{"compound": "Si", "system": "Y_i defect, charge 0, spin 3/2, about Td symmetry, nucleus: Si with 4 Si at 2.35 to 2.36 Å, 8.07 Å from the atom with the most spin, mean of 24 alike", "method": "DD-PBE0 on HSE06 geometries", "remark": "the ground state is unsure; probably depends on the cell's size", "net unpaired spin inside the atomic Voronoi polyhedron [electrons]": 0.008}